Simulation summary

Crystal & Space group & Theory & Remark & Result \\
\hline
PdEu$_2$RaO$_5$ & No. 127 & hybrid DFT (HSE06) & - & computed least direct gap 2.32 eV \\
HgLiRbS$_2$ & No. 119 & hybrid DFT (HSE06) & - & computed least direct gap 2.08 eV; computed band gap with spin-orbit coupling 2.07 eV; computed least direct gap with spin-orbit coupling 2.07 eV \\
Zn$_3$GdN$_3$ & No. 194 & hybrid DFT (HSE06) & - & computed least direct gap 1.80 eV \\
Rb2TiMoN4 & I-4 & hybrid DFT (HSE06) & - & computed least direct gap 2.47 eV; computed band gap with spin-orbit coupling 2.34 eV \\
Bi$_5$AgBa$_8$ & No. 82 & r2SCAN+rVV10 & - & computed least direct gap 0.99 eV; computed band gap with spin-orbit coupling 0.58 eV \\
BaCaHgP2 & Cmc2_1 & r2SCAN+rVV10 & - & computed least direct gap 0.82 eV; computed band gap with spin-orbit coupling 0.82 eV \\
FeCu$_2$SbO$_6$ & No. 1 & hybrid DFT (HSE06) & - & computed least direct gap 3.13 eV; computed band gap with spin-orbit coupling 3.01 eV \\
C$_{12}$H$_5$Cl$_5$ & No. 2 & r2SCAN+rVV10 & - & computed least direct gap 3.74 eV \\
ZnTl$_2$GeTe$_4$ & No. 121 & hybrid DFT (HSE06) & - & computed least direct gap 0.71 eV; computed band gap with spin-orbit coupling 0.56 eV; computed least direct gap with spin-orbit coupling 0.56 eV \\
rhombohedral ZrCoF$_6$ & - & hybrid DFT (HSE06) & - & computed least direct gap 5.19 eV \\
tetragonal SiS$_2$ & No. 122 & GW (G0W0 from r2SCAN) & - & computed least direct gap 4.99 eV; quasiparticle weight at valence top 0.77; quasiparticle weight at conduction bottom 0.81 \\
Sn$_2$CdMgP$_4$ & No. 82 & GW (G0W0 from r2SCAN) & - & computed least direct gap 1.78 eV; quasiparticle weight at valence top 0.76; quasiparticle weight at conduction bottom 0.78; computed band gap with spin-orbit coupling 1.77 eV; computed least direct gap with spin-orbit coupling 1.77 eV \\
Nd$_2$ONCl & No. 156 & DFT (r2SCAN) & 4f levels left out & computed least direct gap 2.85 eV \\
C$_{10}$H$_3$Cl$_6$NO & No. 4 & hybrid DFT (HSE06) & - & computed least direct gap 3.94 eV; computed band gap with spin-orbit coupling 3.94 eV \\
PbLiPO$_4$ & No. 33 & hybrid DFT (HSE06) & - & computed least direct gap 5.16 eV; computed band gap with spin-orbit coupling 4.46 eV; computed least direct gap with spin-orbit coupling 4.83 eV \\
SBr3Cl & Pmn21 & hybrid DFT (HSE06) & - & computed least direct gap 3.22 eV; computed band gap with spin-orbit coupling 2.85 eV \\
C$_{13}$H$_{15}$NOS$_2$ & No. 4 & hybrid DFT (HSE06) & - & computed least direct gap 3.88 eV; computed band gap with spin-orbit coupling 3.84 eV \\
NaSr3Br7 & Cmcm & hybrid DFT (HSE06) & - & computed least direct gap 4.98 eV; computed band gap with spin-orbit coupling 4.92 eV \\
garnet-type Ga$_3$Na$_3$Te$_2$O$_{12}$ & - & DFT (r2SCAN) & - & computed least direct gap 2.87 eV; computed band gap with spin-orbit coupling 2.87 eV \\
PuO2(NO3) & Imm2 & hybrid DFT (HSE06) & - & computed least direct gap 3.39 eV \\
BaTe & Pm-3m & hybrid DFT (HSE06) & - & computed least direct gap 1.71 eV; computed band gap with spin-orbit coupling 1.42 eV; computed least direct gap with spin-orbit coupling 1.53 eV \\
CrIn$_3$Cl$_6$ & No. 167 & hybrid DFT (HSE06) & - & computed least direct gap 2.31 eV \\
La$_3$SbO$_7$ & No. 63 & hybrid DFT (HSE06) & - & computed least direct gap 4.96 eV; computed band gap with spin-orbit coupling 4.61 eV; computed least direct gap with spin-orbit coupling 4.94 eV \\
Cs$_2$ThP$_2$O$_8$ & No. 141 & hybrid DFT (HSE06) & - & computed least direct gap 5.62 eV; computed band gap with spin-orbit coupling 5.48 eV; computed least direct gap with spin-orbit coupling 5.62 eV \\
PdHfF6 & Fm-3m & hybrid DFT (HSE06) & - & computed least direct gap 4.64 eV \\
KRbC$_2$ & No. 62 & hybrid DFT (HSE06) & - & computed least direct gap 5.06 eV; computed band gap with spin-orbit coupling 5.03 eV \\
Fr4HgBi2 & R-3m & hybrid DFT (HSE06) & - & computed least direct gap 0.88 eV; computed band gap with spin-orbit coupling 0.36 eV; computed least direct gap with spin-orbit coupling 0.36 eV \\
LiK$_2$PO$_4$ & No. 12 & hybrid DFT (HSE06) & - & computed least direct gap 6.77 eV; computed band gap with spin-orbit coupling 6.77 eV \\
PuRb$_3$Br$_6$ & No. 14 & hybrid DFT (HSE06) & - & computed least direct gap 3.62 eV \\
PuSrRb$_2$Br$_8$ & No. 10 & hybrid DFT (HSE06) & - & computed least direct gap 1.62 eV \\
ZrIn$_2$BaCl$_8$ & No. 10 & hybrid DFT (HSE06) & - & computed least direct gap 2.83 eV; computed band gap with spin-orbit coupling 2.65 eV \\
MnCuRb$_2$Se$_4$ & No. 70 & hybrid DFT (HSE06) & - & computed least direct gap 0.40 eV \\